DFT results

Calculations on the ruthenium palladium antimonide RuPdSb6 [C2/m, monoclinic] with r2SCAN+rVV10 yield a DOS(EF) (with SOC) of 0.014 per eV per atom.
Calculations on orthorhombic DyPdAl with r2SCAN yield an average partial charge on dysprosium by Bader partitioning of 1.51 e, an average partial charge on palladium by Bader partitioning of -2.46 e and an average partial charge on aluminum by Bader partitioning of 0.95 e.
Calculations on RbScAs2O7 [P21/c, monoclinic] with r2SCAN yield an As–O nearest-neighbor distance of 1.65 Å, a Sc–O nearest-neighbor distance of 2.04 Å and a Rb–O nearest-neighbor distance of 2.89 Å.
With r2SCAN+U, we obtain for BaYCuCoO5 [P4/nmm, tetragonal] a K0 of 138 GPa.